According to r2SCAN+rVV10, rhodium (111) surface, bare before adsorption, with 5.4 × 10¹⁴ N atoms/cm² adsorbed (simulation cell with a 0.75 nm² cross-section parallel to the surface) (remark: from a provisional projection; r2SCAN+rVV10's magnetism here may be an artefact) has a pre-modification mean ICOHP of the Rh-Rh back bonds that survive, at surface Rh that becomes bonded to 1 added N of -1.27 eV and a ⟨ICOHP⟩ of intact Rh–Rh backbonds, after modification, surface Rh with 1 added N of -1.07 eV.